formula	symmetry	system	functional	remark	result
ottemannite S$_3$Sn$_2$	-	electron trapped by its own lattice distortion	r²SCAN+rVV10	no self-trapped carrier was found	trapping energy 0.00 eV
H-type La$_2$O$_7$Si$_2$(010) surface	-	outermost layer a half-occupied layer of O, subsurface O, from the bulk band edges	r2SCAN	-	ionization potential 7.56 eV
ordered ZnTe$_{0.8}$S$_{0.2}$(010) surface	No. 44	outermost layer Te, subsurface Zn and Zn and, on the other side, outermost layer Te, subsurface Zn and ZnS	r²SCAN+rVV10	-	mean surface energy 0.43 J/m²; mean tensile surface stress averaged over directions 0.5 N/m
black P	No. 64	substitutional Se, under the most favorable growth conditions for the defect	r²SCAN+rVV10 with HSE06 band edges	-	formation energy with Fermi level in mid gap 1.36 eV